Simulation summary

r2SCAN meta-GGA gives the trigonal Pd2Pt (01-11) surface (P-3m1, No. 164) a specific surface energy of 1.61 J/m².

r2SCAN+rVV10 gives the (100) surface of CuSbTe (C2/m) (remark: perhaps lowered by a distortion) a specific surface energy of 0.33 J/m².

r2SCAN meta-GGA predicts that the MAX-phase V2GeC (0001) surface has a specific surface energy of 2.17 J/m².

r2SCAN meta-GGA gives the (211) surface of BaIn (Pm-3m) a specific surface energy of 0.55 J/m².

r2SCAN meta-GGA gives the tetragonal ZrO2 (1 0 2) surface a specific surface energy of 1.46 J/m². In the lab, ZrO2 (tetragonal, P42/nmc) shows a mean surface energy of 0.9 J/m² (powder, nanostructure, surface enthalpy, nanocrystalline, area from XRD crystallite size, oxide melt solution calorimetry).

r2SCAN meta-GGA predicts that the cubic Y3CBi (3 1 0) surface (Pm-3m, No. 221) has a specific surface energy of 0.99 J/m².

r2SCAN meta-GGA gives the (131) surface of Nb7B6C3 (Cmmm) a specific surface energy of 2.21 J/m².

DFT (PBEsol) predicts that the (20-21) surface of NiAs-type ScTe (P63/mmc) has a specific surface energy of 0.82 J/m².

r2SCAN meta-GGA gives the orthorhombic TaNi (1 1 1) surface (Cmcm, No. 63) (treated as non-magnetic) a specific surface energy of 2.41 J/m².

r2SCAN meta-GGA gives the rhombohedral Sc2Cu17 (21-31) surface (R-3m, No. 166) a specific surface energy of 1.60 J/m².

r2SCAN meta-GGA gives the orthorhombic Si2ON2 (0 1 0) surface (Cmc21, No. 36) a specific surface energy of 2.27 J/m².

r2SCAN meta-GGA gives the orthorhombic Ag2Se (2 1 0) surface (Pnma, No. 62) (remark: perhaps lowered by a distortion) a specific surface energy of 0.38 J/m².

r2SCAN meta-GGA predicts that the hexagonal YHf2B6 (10-10) surface (P6/mmm, No. 191) has a specific surface energy of 3.00 J/m².

r2SCAN+U gives the tetragonal Ca2MnF6 (1 1 0) surface (P42/mnm, No. 136) a specific surface energy of 0.56 J/m².

r2SCAN meta-GGA gives the hexagonal ScTiB4 (11-24) surface (P6/mmm, No. 191) a specific surface energy of 3.12 J/m².

r2SCAN meta-GGA predicts that the tetragonal CaCu2Sn2 (1 0 2) surface (P4/nmm, No. 129) has a specific surface energy of 0.84 J/m².

r2SCAN meta-GGA gives the hexagonal ScZrSn (21-30) surface (P63/mmc, No. 194) a specific surface energy of 1.34 J/m².

r2SCAN+rVV10 predicts that the monoclinic UCo3Si2 (0 0 1) surface (C2/m, No. 12) has a specific surface energy of 2.55 J/m².

r2SCAN meta-GGA predicts that the (213) surface of Ca5Bi3O (I4/mcm) has a specific surface energy of 0.66 J/m².

r2SCAN meta-GGA predicts that the tetragonal BaCaO2 (1 0 1) surface (I41/amd, No. 141) has a specific surface energy of 0.56 J/m².

r2SCAN meta-GGA gives the cubic Ag3Sn2Ge3P6 (1 0 0) surface (I-43m, No. 217) (remark: may be polar) a specific surface energy of 0.82 J/m².

r2SCAN meta-GGA predicts that the (010) surface of Sr8Cu3In4N5 (Immm) has a specific surface energy of 0.66 J/m².

DFT (PBEsol) predicts that the tetragonal Th2Tl (1 1 1) surface (I4/mcm, No. 140) has a specific surface energy of 1.19 J/m².

r2SCAN+rVV10 gives the rhombohedral ZnAlSbS (01-18) surface (R3m, No. 160) a specific surface energy of 0.61 J/m².

r2SCAN meta-GGA predicts that the (110) surface of Cu2CdGeSeS3 (Pmn21) has a specific surface energy of 0.32 J/m².

r2SCAN meta-GGA predicts that the (212) surface of Ti7AgAl24 (P4/mmm) has a specific surface energy of 1.66 J/m².

r2SCAN meta-GGA gives the tetragonal Ti2GaSb3 (1 1 2) surface (P-4m2, No. 115) a specific surface energy of 0.95 J/m².

r2SCAN meta-GGA gives the orthorhombic Sc3AlC4 (1 1 0) surface (Immm, No. 71) a specific surface energy of 1.65 J/m².

r2SCAN+rVV10 gives the monoclinic Ba2SiSe2S2 (1 0 -1) surface (P21/m, No. 11) a specific surface energy of 0.37 J/m².

r2SCAN meta-GGA predicts that the (104) surface of Ti5Hg3 (P4/mmm) has a specific surface energy of 1.50 J/m².

r2SCAN meta-GGA gives the cubic MnGe (2 0 1) surface (P213, No. 198) a specific surface energy of 1.04 J/m².

r2SCAN meta-GGA gives the (311) surface of zinc-blende BP (F-43m) (remark: may be polar) a specific surface energy of 2.20 J/m².